Computed values

crystal  symmetry  method  DOS near EF (about ±0.4 eV) [states/eV per atom]
Ti4NbWAl6  C2/m, No. 12  optB86b-vdW  0.695